Compound; Space group; Theory; Remark; Enthalpy of mixing ΔH_mix from the P63mc end members ZnSe and HgSe [meV/atom]
ZnHgSe2; Cm; HSE06 hybrid DFT; doubtful: it includes the strain energy of another functional's geometry; 19.31